Calculated properties

Q: What does DFT-r2SCAN give for a Ga atom (bonded to 5 O; 3.88 Å from the defect) at interstitial H (charge -1; as H on metal; nearest metals Zn at 1.7 Å, Zn at 1.7 Å, Zn at 2.6 Å, Ga at 2.6 Å and Zn at 3.4 Å) in amorphous Ga-Zn mixed oxide with a molar Ga-to-Zn ratio of 1:2 (remark: not checked against measurements; a learned potential made the glass; usually not the lowest form at this charge; without the cell's charged background, about 0.2 eV higher per unit of positive charge; with the core hole its sign may differ)?
A: The Ga 1s binding energy shift without final-state effects, relative to the Ga average in the defect-free film is 0.42 eV and the initial-state gallium 1s core-electron binding energy minus that of the same atom without the defect is -0.03 eV.

Task: estimate the r²SCAN+rVV10 result for one Ni atom on unsupported 1T-PtSe₂ monolayer with one missing Pt atom (remark: not checked against measurements; a trap on the path costs more to leave; from below, a trap on the path costs more to leave).
Answer: crossing barrier from the upper face to the lower face, with the landed adatom as initial state 1.11 eV and through-layer migration barrier for an atom landing on the lower face, relative to its landing site 1.02 eV

Task: estimate the HISS result for oxygen vacancy near the a-Al₂O₃/a-In₃GaZn₂O₈ interface (2.4 Å into the amorphous In3GaZn2O8 from interface 2, total charge +1, reaction: H in the O vacancy → the vacancy + H on a nearby anion) (remark: one path at one site in one model; may include a change elsewhere in the stack; not checked against measurements).
Answer: forward activation energy 1.26 eV, reverse activation energy 1.24 eV and energy of reaction (final minus initial state) 0.01 eV

Q: What does DFT-r2SCAN give for a Zn atom (bonded to 4 O at 1.92 to 2.01 Å) in amorphous In-Ga-Zn oxide (In:Ga:Zn = 3:1:1) (defect-free, quenched sample 4) (remark: such values missed their lab check; a learned potential made the glass)?
A: The C_Q (e²qQ/h) of ⁶⁷Zn is -18.1 MHz and the asymmetry parameter of the nuclear quadrupole interaction is 0.81.

Q: What does RPBE//rev-vdW-DF2 give for SiCl₂ adsorbed on NiSi(111) exposing both Ni and Si atoms (remark: the same calculation in rev-vdW-DF2 missed its lab check)?
A: The adsorption energy (negative values indicate binding) is -1.79 eV and the formation energy relative to HCl(g), SiH₄(g) and H₂(g) is -1.87 eV.

Task: estimate the r²SCAN + defect scattering theory result for Al on Si's site in RhSi [Pnma] (remark: not checked against measurements; only the initial slope, as a whole at.% may add far less).
Answer: Tr(Δρ0)/(3c) (c → 0) 23.7 μΩ cm per at.%, Δρ0,a/c in the dilute limit 51.8 μΩ cm per at.%, specific residual resistivity along the b axis (dilute limit) 4.64 μΩ cm per at.% and Δρ0,c per at.% in the dilute limit 14.8 μΩ cm per at.%

Task: estimate the optB88-vdW//rev-vdW-DF2 result for cyclo[CH(SiH)CHCHCHCH] adsorbed on Si-terminated C54-TiSi₂(111) (remark: the same calculation in rev-vdW-DF2 missed its lab check).
Answer: formation energy relative to SiH₄(g), CH₄(g) and H₂(g) 5.27 eV

Task: estimate the rev-vdW-DF2 with HSE06 band edges result for Ga at the Y position (Ga_Y) in bixbyite yttrium oxide (8a site, 6-fold coordinated by O, average neighbour distance 2.28 Å, with elemental reservoirs) (remark: not checked against measurements).
Answer: midgap formation energy 5.55 eV and most stable charge state with the Fermi level at midgap 0.00 e

Q: What does PBEsol on rescaled r²SCAN geometries give for a free-standing 2.28 nm thick (111) film of Mo [Im-3m] (25 atomic layers, 300 K, current along [1-21]) (remark: not checked against measurements)?
A: The ballistic conductance per unit width G/W is 15.3 G₀/nm, the area-specific ballistic conductance G_bal/A is 0.524 ×10¹⁵ S/m², the ballistic conductance per unit area relative to bulk is 0.410 and the σ/σ_bulk in the constant relaxation time approximation with τ = τ_bulk is 0.169.

Q: What does LAK on r²SCAN geometries give for an O atom (bonded to 1 In, 1 Ga and 2 Zn; to 1 In, 2 Ga and 1 Zn without the defect; 2.34 Å from the defect) at an O vacancy holding one H (charge -1; as H on metal; the missing O was bonded to 1 In, 1 Ga and 2 Zn; nearest metals Zn at 1.9 Å, Zn at 2.1 Å, In at 2.7 Å, Ga at 2.7 Å and Zn at 3.1 Å) in am-InGaZnO₄ (remark: such values missed their lab check; a learned potential made the glass; metals trap two of the electrons, and in HSE06 such forms are almost never as stable as charge +1)?
A: The ¹⁷O NMR quadrupolar coupling parameter C_Q is 3.22 MHz.

Task: estimate the RPBE-D3//r²SCAN+rVV10 result for SiH₂I₂ adsorbate on a clean TiO₂(101) substrate (anatase phase) (coverage 0.86 per nm², reacted: split into SiH2I (on O and Ti) and I (on Ti), 1 I-Si bond opened) (remark: not checked against measurements; other products may be lower).
Answer: reactive adsorption energy E_ads vs. gas-phase adsorbate (more negative = stronger binding) -1.32 eV

Task: estimate the ωB97M-V//r²SCAN+rVV10 result for the reaction O-H* + MoO2(acac)2 → O-MoO2(acac)* + Hacac (MoO2(acac)2 = bis(acetylacetonato)dioxomolybdenum) on a-MoO₃ surface (4.1 OH nm⁻²) representing the native oxide of molybdenum (cell footprint 1.46 nm²) (remark: not checked against measurements; one patch of a glass that a learned potential made).
Answer: ΔE_rxn (separated reactants → adsorbed products) -0.90 eV

Task: estimate the BEEF-vdW + harmonic transition-state theory on rescaled rev-vdW-DF2 geometries and vibrations result for N penetration into Ru(101̄0) (nitrogen at 1.4 atoms per nm², moving from its lowest energy minimum at depths up to 2.15 Å to its lowest at depths of 2.15 to 4.3 Å).
Answer: common logarithm of the first-order rate constant (s⁻¹) at 200 °C -10.3, common logarithm of the first-order rate constant (s⁻¹) at 300 °C -6.3 and common logarithm of the first-order rate constant (s⁻¹) at 400 °C -3.5

Q: What does RPBE//rev-vdW-DF2 give for the reaction CH3CH2CH2* → CH3CHCH2* + H* on Al-terminated γ-TiAl(110)?
A: The barrier height from the adsorbed reactant to the transition state is 1.21 eV.

Q: What does r²SCAN ΔSCF give for a defect pair of Ge at the Ga position and a Ga-site vacancy (Ge_Ga–V_Ga) in GaN (gallium nitride) (charge -2, atom: Ge with 4 N at 1.79 to 1.91 Å, part of the defect) (remark: such values missed their lab check)?
A: The Ge 2p core-level binding energy shift relative to substitutional Ge on the Ga site in charge state +1 is -1.45 eV, the initial-state contribution to the Ge 2p core-level shift relative to substitutional Ge on the Ga site in charge state +1 is -1.46 eV and the final-state component of the Ge 2p CLS (vs. Ge_Ga with q = +1) is 0.01 eV.

Q: What does DFT-HSE06 give for In on a lattice site (In_Si) in Si (silicon) (charge 0, spin 1/2, about Cs symmetry, nucleus: Si with 4 Si at 2.33 to 2.36 Å, 2.33 Å from the atom with the most spin) (remark: the cell is far too small for this state)?
A: The integrated spin magnetization in the atom's Voronoi volume is 0.016 electrons, the site-projected net spin of p character (PAW sphere) is 0.005 electrons and the atomic d spin population ρd (PAW sphere) is 0.002 electrons.

Task: estimate the DFT-PBEsol result for cubic CoSi₂ (cobalt disilicide) [Fm3̄m, #225] (fluorite structure, [111] tension at a constant hydrostatic pressure of 4 GPa, other stress components relaxed, stress and strain relative to the hydrostatic state).
Answer: σ_true at 1% tensile strain 2.48 GPa, σ_true at 2.5% tensile strain 5.95 GPa, σ_true at 5% tensile strain 10.6 GPa, σ_true at 7.5% tensile strain 13.4 GPa, σ_true at 8.8% tensile strain 13.8 GPa and σ_true at 10% tensile strain 14.1 GPa

Task: estimate the r²SCAN+rVV10 result for the reaction Cl* + H* → HCl(g) (recombinative desorption) at facing atoms of two dimer rows (Si-Cl and Ge-H) on clean Si(001)-(2×1) apart from the reaction site (cell cross-section 2.36 nm² parallel to the surface) (remark: this method missed its lab check on barriers; a state with two lone dangling bonds may have a lower, spin-polarized form).
Answer: activation energy 1.97 eV, Eb,rev referenced to the adsorbed products 0.07 eV and overall barrier height, largest energy difference between any state and a later, higher one, counting desorption 2.29 eV

Q: What does r²SCAN with HSE06 band edges give for Re on a lattice site (Re_C) in diamond (carbon) (remark: not converged with the cell's size; spin-orbit coupling matters here, and is left out; less sure for a partly filled d or f shell; the host's gap may be too narrow)?
A: The (0/-) thermodynamic transition level above the valence band edge is 3.28 eV and the (0/-) thermodynamic transition level below the conduction band edge is 2.02 eV.

Q: What does r²SCAN + T-matrix and Boltzmann transport give for a Cu interstitial (Cuᵢ) in β-gallium oxide (defects of charge +1, no scattering by free electrons or holes, mean over crystal directions) (remark: this method missed its lab check on dopants that give free carriers; the defect's scattering is probably a little low)?
A: The critical defect concentration for a 10% drop in κL at 300 K is 4.8e+19 cm^-3 and the critical defect concentration for a 50% drop in κL at 300 K is 8.3e+20 cm^-3.

Q: What does ωB97M-V//ωB97X-D3(BJ) give for the gas-phase dissociation FeCp(OH)⁻ → FeCp⁻ + OH (remark: not checked against measurements)?
A: The ΔE_diss(0 K) is 4.42 eV.

Q: What does DFT-r2SCAN give for H at an interstitial site in amorphous In-Zn oxide (In:Zn = 2:1 at. ratio) (-1 charge state, OH with O bonded to Zn×2 (2.00/2.08 Å) and In (2.30 Å), d(H···O) = 1.93 Å to the next O) (remark: a learned potential made the glass; this method's wavenumbers just missed their lab check)?
A: The harmonic O–H bond-stretching wavenumber is 3497 1/cm, the r(O–H) is 0.976 Å and the Bader charge of the hydrogen atom is 0.57 e.

Task: estimate the DFT (LDA) result for Sn-doped rutile TiO₂ (1 Sn replacing Ti in 8 formula units) (P1 phase, (110) film epitaxially constrained to the IrO₂ lattice, ideal rutile frame with a ≤ b) (remark: the same calculation in r2SCAN+rVV10 missed its lab check; the cell is polar, so this may be a frozen ferroelectric's response; r2SCAN+rVV10 missed a lab check of how strain shifts anatase's soft mode; undoped rutile TiO2 comes out much too soft).
Answer: soft-mode frequency along the a axis 34 1/cm, b-axis soft-mode frequency 34 1/cm, soft phonon frequency for polarization along c 34 1/cm, fraction of the a-axis ionic permittivity due to the soft mode 0.53, soft-mode fraction of the ionic dielectric tensor component ε_ion,bb 0.54 and soft-mode share of the c-axis lattice permittivity 0.11

Q: What does optB88-vdW//rev-vdW-DF2 give for decomposition of adsorbed CCC to adsorbed C2 and adsorbed atomic carbon on Al-terminated RuAl(100) (remark: the same calculation in rev-vdW-DF2 missed its lab check)?
A: The barrier height from the adsorbed reactant to the transition state is 1.45 eV.

Task: estimate the PW6B95-D3(BJ)//ωB97X-D3(BJ) result for the reactant complex of the gas-phase protolysis IrF6 + HI → IrF5I + HF (quartet) (remark: not checked against measurements; strong spin-orbit coupling is left out).
Answer: relative enthalpy at 298 K (vs. separated reactants) -7.8 kJ/mol

Q: What does transition-state theory on rev-vdW-DF2//r²SCAN+rVV10 give for dicarbonyl(methylcyclopentadienyl)(nitrosyl)molybdenum adsorbed on bare W(110) (1.13 nm² cell, gas at 10 Pa) (remark: this method missed its lab check on desorption; the adsorbed molecule has a nearly broken bond)?
A: The log10 of the fractional coverage of physisorbed or chemisorbed intact molecules in equilibrium with the gas at 250 °C, not counting reactions is 0.0.

Q: What does HSE06 ΔSCF on r²SCAN+rVV10 geometries give for a P atom (in a molecule with no bond to the surface; bonded to 3 O and C) of intact adsorbed BuPO3H2 on α-cristobalite SiO2(101) with 4.9 single silanols per nm² (coverage 0.61 per nm²) (remark: its lab check passed, but had no case like this)?
A: The P 2p3/2 XPS peak position on a binding-energy scale zeroed at the adsorbate-free surface's vacuum level and calibrated with one measured line is 139.35 eV.

Task: estimate the HSE06+rVV10 on r²SCAN+rVV10 geometries result for one Au atom on free-standing pristine monolayer 1H-WSe2, at 4% biaxial tension (remark: not checked against measurements).
Answer: barrier to cross the sheet from its landing position 2.00 eV

Task: estimate the DFT-r2SCAN result for an O vacancy holding one H in amorphous In-Ga-Zn oxide (In:Ga:Zn = 1:4:1) (remark: a learned potential made the glass; not checked against measurements).
Answer: standard deviation over vacancy sites of the energy change per H on trapping H from H₂ gas, charge 0 for the empty and +1 for the filled vacancy, Fermi level at the conduction band minimum (CBM) 0.36 eV and standard deviation over vacancy sites of the energy change per H on trapping H from H₂ gas, charge +2 for the empty and +1 for the filled vacancy, Fermi level at the conduction band minimum (CBM) 0.37 eV

Q: What does DFT-r2SCAN give for w-AlN:La with La at 8.33% of cation sites (biaxially strained (-2%) (0001) film, single Al₄₄La₄N₄₈ SQS, coherent polarization reversal through the layered hexagonal phase) (remark: not checked against measurements)?
A: The polarisation switching barrier is 538.2 meV per formula unit, the energy of the switched state referenced to the as-built state, dopants staying on the same sites is 0.6 meV per formula unit and the Psp (half the switching charge along c) is 136.4 μC/cm2.

Q: What does r²SCAN-D4//ωB97X-D3(BJ) give for the gas-phase dissociative electron attachment e⁻ + SiMe2(NH2) → SiMe(NH2) + CH3⁻ (remark: not checked against measurements)?
A: The 0 K thermochemical threshold energy is 2.30 eV.

Q: What does DFT-r2SCAN give for an In atom (bonded to 6 O; 3.25 Å from the defect) at interstitial H (charge -1; as H on metal; nearest metals In at 1.8 Å, Zn at 2.0 Å, In at 2.8 Å, In at 2.9 Å and Ga at 2.9 Å) in non-crystalline In–Ga–Zn oxide with [In]:[Ga]:[Zn] = 2:1:1 (remark: not checked against measurements; a learned potential made the glass; usually not the lowest form at this charge; without the cell's charged background, about 0.2 eV higher per unit of positive charge; with the core hole its sign may differ)?
A: The In 1s binding energy shift without final-state effects, relative to the In average in the defect-free film is -0.45 eV and the initial-state indium 1s core-electron binding energy minus that of the same atom without the defect is 0.04 eV.